First-principles data

EAM (force field) gives Ag7PtPd (P-6) a v_t (polycrystal) of 1.675 km s⁻¹ and a Debye temperature Θ_D from the average sound velocity of 220.3 K. r²SCAN+rVV10 gives Co2RhRb2S4 (Fmmm) a net spin moment of 0.3 Bohr magnetons per atom. DFT-LDA predicts that Bi substituting for Cu in delafossite YCuO2 (R-3m) (1 in 13) has a net μ_spin per cell of 2 μ_B and a maximum local spin moment of 1.170 μ_B. SCAN+rVV10 gives substitutional Ca on the Pd site in L12 SnPd3 (Pm-3m) (site fraction 1/24) (remark: doubtful) a substitution energy of -0.1 eV. r²SCAN+SOC gives Zn4Au2Sc3 (C2/m) a N(E) within ~0.4 eV of E_F of 0.524 states/eV per atom. HSE06 hybrid DFT predicts that substitutional Se on the B site in Nb3B2 (P4/mbm) (site fraction 1/12) has a substitution energy of 1.4 eV. HSE06 hybrid DFT gives substitutional Se on the O site (site 7 of 9) in ScLuLa4O9 (Cm) (site fraction 1/18) a theoretical largest spacing between adjacent energy levels near the Fermi level of 4.135 eV and a theoretical highest occupied to lowest unoccupied eigenvalue gap of 4.135 eV. DFT (PBEsol) gives the (11-20) surface of Ni2CuAl5 (R3m) (5.6 Å film) a specific surface energy of 1.4 J/m2. r²SCAN+SOC predicts that NbTa3VC5 (R3m) (remark: doubtful: it includes the strain energy of another functional's geometry) has an E_f of -0.7 eV per atom. TASK gives the Au4SrBa(11-20) surface (P6/mmm) (4.8 Å thick film) an electron affinity χ of 3.6 eV. HSE06 hybrid DFT predicts that substitutional As on the Te site in ZnRb2Te2 (Ibam) (site fraction 1/12) has a substitution energy of 2.0 eV. HSE06 hybrid DFT gives the Ga2PAs(110) surface (Pca21) (9.6 Å thick film) a specific surface energy of 0.7 J/m2. HSE06 hybrid DFT predicts that substitutional N on the O site in ScLa3O (R-3m) (site fraction 1/7) has a N(E) within ~0.4 eV of E_F of 0.773 states/eV per atom. DFT (PBEsol) gives the (110) surface of MnRu5Ga4 (P4/mmm) (8.4 Å film) a net spin moment of 0.2 Bohr magnetons per atom. vdW-DF-cx predicts that a 2D form of TlCaI3 (P21/m) (number of layers: 4) has an ionisation energy of 5.8 eV. HISS gives a neutral Hf-on-Ti antisite defect in a sheet of TiHf2Se6 (calculated in a cell of 36 atoms) an ionisation energy of 6.3 eV. DFT (PBEsol) predicts that the AlAg4La5(110) surface (P4/mmm) (10.6 Å thick film) has a theoretical bandgap energy of 0.0 eV. r2SCAN meta-GGA predicts that CoFe3B2 (Fmm2) has an average distance d_avg from Co to the 15 nearest atoms of 2.489 Å. HSE06 hybrid DFT gives the CuAg4(110) surface (P4/mmm) (4.0 Å thick film) (remark: doubtful: it includes the strain energy of another functional's geometry) a specific surface energy of 0.9 J/m2. HSE06 hybrid DFT gives Pd6Ba2BAs (C2/m) a N(E) within ~0.4 eV of E_F of 0.387 states/eV per atom. r2SCAN meta-GGA predicts that a neutral N vacancy in TiCrN (P4/nmm) (24-atom cell) has a N(E) within ~0.4 eV of E_F of 0.525 states/eV per atom. r²SCAN+rVV10 gives P substituting for Te in tetragonal InTe (I4/mcm) (1 in 16) (remark: doubtful: it includes the strain energy of another functional's geometry) a substitution energy of 1.1 eV. HSE06 hybrid DFT predicts that Ca2Pd2Bi (C2/c) has a N(E) within ~0.2 eV of E_F of 0.288 states/eV per atom. DFT (PBEsol) gives substitutional Ga on the Co site in cubic Laves phase Co2Ti (6.25% Ga doping) a N(E) within ~0.4 eV of E_F of 1.375 states/eV per atom.